First-principles data

When Nb1 Pt3 S1 Se7 (Pm) is calculated with PBE+D3(BJ), the average Nb-site bond length (6 nearest neighbors) is 2.613 Å.